Computed values

Calculations on Ca2Zn4In3Ga (#115) with DFT (r2SCAN) yield a colour CIELAB (L*) of 82, a colour CIELAB (a*) of 0.00, a colour CIELAB (b*) of 4 and a colour CIELAB (C*) of 4. Calculations on La2Rh3Ir (#166) with DFT (r2SCAN) yield a mean interband ε2 from 800 to 2500 nm of 56.